| Formula | Space group | Case | Method | Calculated E_g [eV] |
|---|---|---|---|---|
| GeSiO4 | I41md | - | HSE06 | 5.29 |
| Ti2WS2Te4 | P3m1 | - | LDA | 0.00 |
| PbZnKCs | Ama2 | cell parameters taken from CsKCdPb | PBEsol | 0.17 |
| AlCu9NiRu | P3m1 | - | HSE06 | 0.00 |